Simulation summary

B19 VPt [Pmma], (101) surface, ending in V over Pt / DFT (r2SCAN) / outer atoms move out from slab middle (V) -0.18 Å
orthorhombic Ca3MnN3 [Cmcm] / DFT (r2SCAN) / nearest neighbours (Mn–N) 1.77 Å / nearest neighbours (Ca–N) 2.38 Å
baddeleyite (ZrO2), Ca_Zr-H_i associate / hybrid DFT (HSE06) / binding energy (positive if they attract) (Fermi level at mid-gap) 0.74 eV / binding energy (positive if they attract) (Fermi level at the conduction band's bottom) -0.19 eV
BaGaN [C2/m], (20-1) surface, ending in Ba over Ga / DFT (r2SCAN) / outer atoms move out from slab middle (Ba) -0.08 Å